monoclinic hafnia, Sn–H defect pair (Sn(Hf)–H(i)), charge -1, atom: Hf with 7 O at 2.06 to 2.31 Å and 1 H at 2.08 Å, 2.1 Å from the defect | HSE06 ΔSCF on r2SCAN geometries (remark: such values missed their lab check, which had only other elements; the frozen core may make Hf's shifts 10 to 20% too large) | Hf 4f core-electron binding energy shift (ΔCEBE) relative to the pristine lattice -0.49 eV